When Ta2MnAl3 [#166] is calculated with r2SCAN, the bulk modulus B_0 is 161 GPa. We ran r2SCAN on Sr3CaRhO6 [#167] and found that its bulk modulus B_0 is 112 GPa. When FePd6Au [#123] is calculated with r2SCAN, the bulk modulus B_0 is 180 GPa. When PrCoGe2 [#63] is calculated with r2SCAN+rVV10, the bulk modulus B_0 is 101 GPa.